First-principles data

| compound | symmetry | case | theory | remark | result |
|---|---|---|---|---|---|
| Nb6PbSn | Pm-3 | neutral Nb-on-Sn antisite, 32-atom cell, from the pure elements | GGA-PBE | - | defect formation energy 0.17 eV |
| CdBa2As2 | Cmc21 | (100)-oriented surface, 9.1 Å film | GGA-PBE | - | CBM depth below vacuum 2.84 eV |
| ordered Sn0.75Si0.25C | P-43m | Ga_Sn defect, 1 in 12 | GGA-PBE | doubtful | substitutional energy 0.09 eV |
| Sc3P2 | P4/m | - | GGA-PBE | - | lattice parameter a 10.11 angstrom; unit cell dimension c 3.762 angstrom |
| CaCO | I4mm | (100)-oriented surface, 9.0 Å film | GGA-PBE | - | density of states within about 0.2 eV of the Fermi energy 0.547 states/eV per atom |
| NiPtSi | P3m1 | (11-20)-oriented surface, 3.9 Å film | GGA-PBE | - | E_vac − E_F 4.98 eV |
| BaSrO2 | P4/mmm | (110) surface, 10.7 Å film | PW91 | - | CBM depth below vacuum 1.16 eV |
| zinc-blende AlP | F-43m | (110) surface, 17.4 Å film | SCAN | - | IP 5.97 eV |